Simulation summary

With DFT-r2SCAN, we obtain for GaRhNi<sub>2</sub> (P4/mmm, No. 123) (remark: metallic, and in good metals electrons carry most of the heat) a Pugh's ratio B/G of 2.99, a longitudinal sound velocity v<sub>L</sub> of 5.45 km s⁻¹, a transverse acoustic velocity of 2.62 km s⁻¹, a mean acoustic wave velocity of 2.94 km s⁻¹, a θ<sub>D</sub> of 381 K and a κ<sub>min</sub> of 1.1 W/(m·K).

With DFT-r2SCAN, we obtain for Al<sub>6</sub>RhCo<sub>5</sub> (Cmmm, No. 65) (remark: metallic, and in good metals electrons carry most of the heat) a Pugh's ratio B/G of 1.38, a longitudinal sound velocity v<sub>L</sub> of 7.27 km s⁻¹, a transverse acoustic velocity of 4.41 km s⁻¹, a mean acoustic wave velocity of 4.87 km s⁻¹, a θ<sub>D</sub> of 638 K and a κ<sub>min</sub> of 1.7 W/(m·K).

Calculations on Pd<sub>9</sub>Mn<sub>2</sub>Sb (P4/mmm, No. 123) with DFT-r2SCAN (remark: metallic, and in good metals electrons carry most of the heat) yield a Pugh's ratio B/G of 3.12, a longitudinal sound velocity v<sub>L</sub> of 4.64 km s⁻¹, a transverse acoustic velocity of 2.20 km s⁻¹, a mean acoustic wave velocity of 2.47 km s⁻¹, a θ<sub>D</sub> of 297 K and a κ<sub>min</sub> of 0.82 W/(m·K).

Calculations on Mg<sub>3</sub>BaGeN<sub>4</sub> (Cm, No. 8) with DFT-r2SCAN yield a Pugh's ratio B/G of 1.52, a longitudinal sound velocity v<sub>L</sub> of 6.82 km s⁻¹, a transverse acoustic velocity of 4.04 km s⁻¹, a mean acoustic wave velocity of 4.47 km s⁻¹, a θ<sub>D</sub> of 557 K and a κ<sub>min</sub> of 1.5 W/(m·K).

With DFT-r2SCAN, we obtain for Ba2Rh2Cu (Immm) (remark: metallic, and in good metals electrons carry most of the heat) a Pugh's ratio B/G of 3.49, a longitudinal sound velocity v<sub>L</sub> of 3.07 km s⁻¹, a transverse acoustic velocity of 1.40 km s⁻¹, a mean acoustic wave velocity of 1.58 km s⁻¹, a θ<sub>D</sub> of 163 K and a κ<sub>min</sub> of 0.39 W/(m·K).

With DFT-r2SCAN, we obtain for AlMnCrC (P-3m1, No. 164) (remark: metallic, and in good metals electrons carry most of the heat) a Pugh's ratio B/G of 1.33, a longitudinal sound velocity v<sub>L</sub> of 7.82 km s⁻¹, a transverse acoustic velocity of 4.79 km s⁻¹, a mean acoustic wave velocity of 5.29 km s⁻¹, a θ<sub>D</sub> of 707 K and a κ<sub>min</sub> of 2.0 W/(m·K).

Calculations on IrRh<sub>3</sub>Sr<sub>2</sub>As<sub>4</sub> (P-4m2, No. 115) with DFT-r2SCAN (remark: metallic, and in good metals electrons carry most of the heat) yield a Pugh's ratio B/G of 2.74, a longitudinal sound velocity v<sub>L</sub> of 4.56 km s⁻¹, a transverse acoustic velocity of 2.26 km s⁻¹, a mean acoustic wave velocity of 2.54 km s⁻¹, a θ<sub>D</sub> of 284 K and a κ<sub>min</sub> of 0.72 W/(m·K).

Calculations on Al<sub>3</sub>Tm<sub>2</sub>Si<sub>2</sub> (C2/m, No. 12) with DFT-r2SCAN (remark: metallic, and in good metals electrons carry most of the heat) yield a Pugh's ratio B/G of 1.32, a longitudinal sound velocity v<sub>L</sub> of 5.64 km s⁻¹, a transverse acoustic velocity of 3.46 km s⁻¹, a mean acoustic wave velocity of 3.82 km s⁻¹, a θ<sub>D</sub> of 432 K and a κ<sub>min</sub> of 1.0 W/(m·K).

Calculations on YMg11Al (C2/m) with DFT-r2SCAN (remark: metallic, and in good metals electrons carry most of the heat) yield a Pugh's ratio B/G of 1.32, a longitudinal sound velocity v<sub>L</sub> of 6.43 km s⁻¹, a transverse acoustic velocity of 3.95 km s⁻¹, a mean acoustic wave velocity of 4.36 km s⁻¹, a θ<sub>D</sub> of 458 K and a κ<sub>min</sub> of 0.99 W/(m·K).

With DFT-r2SCAN, we obtain for CuZr<sub>2</sub>La (P4mm, No. 99) (remark: metallic, and in good metals electrons carry most of the heat) a Pugh's ratio B/G of 2.09, a longitudinal sound velocity v<sub>L</sub> of 4.12 km s⁻¹, a transverse acoustic velocity of 2.23 km s⁻¹, a mean acoustic wave velocity of 2.49 km s⁻¹, a θ<sub>D</sub> of 258 K and a κ<sub>min</sub> of 0.58 W/(m·K).

Calculations on Pd<sub>4</sub>La<sub>3</sub>Si<sub>2</sub> (C2/m, No. 12) with DFT-r2SCAN (remark: metallic, and in good metals electrons carry most of the heat) yield a Pugh's ratio B/G of 3.68, a longitudinal sound velocity v<sub>L</sub> of 3.89 km s⁻¹, a transverse acoustic velocity of 1.74 km s⁻¹, a mean acoustic wave velocity of 1.96 km s⁻¹, a θ<sub>D</sub> of 208 K and a κ<sub>min</sub> of 0.52 W/(m·K).

With r2SCAN+rVV10, we obtain for chalcopyrite cadmium tin arsenide a Pugh's ratio B/G of 2.28, a longitudinal sound velocity v<sub>L</sub> of 4.02 km s⁻¹, a transverse acoustic velocity of 2.12 km s⁻¹, a mean acoustic wave velocity of 2.37 km s⁻¹, a θ<sub>D</sub> of 232 K and a κ<sub>min</sub> of 0.50 W/(m·K). Experimentally, it has a transverse speed of sound of 2.06 km/s and a Debye temperature of 223 K (from elastic constants).

With DFT-r2SCAN, we obtain for Al<sub>2</sub>Au<sub>3</sub>Ba (Cmcm, No. 63) (remark: metallic, and in good metals electrons carry most of the heat) a Pugh's ratio B/G of 2.74, a longitudinal sound velocity v<sub>L</sub> of 3.47 km s⁻¹, a transverse acoustic velocity of 1.72 km s⁻¹, a mean acoustic wave velocity of 1.93 km s⁻¹, a θ<sub>D</sub> of 206 K and a κ<sub>min</sub> of 0.49 W/(m·K).

With DFT-r2SCAN, we obtain for BiInTi<sub>4</sub>N<sub>2</sub> (P-6m2, No. 187) (remark: metallic, and in good metals electrons carry most of the heat) a Pugh's ratio B/G of 1.92, a longitudinal sound velocity v<sub>L</sub> of 5.54 km s⁻¹, a transverse acoustic velocity of 3.07 km s⁻¹, a mean acoustic wave velocity of 3.42 km s⁻¹, a θ<sub>D</sub> of 413 K and a κ<sub>min</sub> of 1.1 W/(m·K).

With r2SCAN+rVV10, we obtain for Ba<sub>3</sub>SbBO<sub>3</sub> (P6<sub>3</sub>/mmc, No. 194) a Pugh's ratio B/G of 1.72, a longitudinal sound velocity v<sub>L</sub> of 4.21 km s⁻¹, a transverse acoustic velocity of 2.41 km s⁻¹, a mean acoustic wave velocity of 2.68 km s⁻¹, a θ<sub>D</sub> of 275 K and a κ<sub>min</sub> of 0.60 W/(m·K).

Calculations on ZnNiCoZr (F-43m, No. 216) with DFT-r2SCAN (remark: metallic, and in good metals electrons carry most of the heat) yield a Pugh's ratio B/G of 2.37, a longitudinal sound velocity v<sub>L</sub> of 5.38 km s⁻¹, a transverse acoustic velocity of 2.80 km s⁻¹, a mean acoustic wave velocity of 3.13 km s⁻¹, a θ<sub>D</sub> of 387 K and a κ<sub>min</sub> of 1.1 W/(m·K).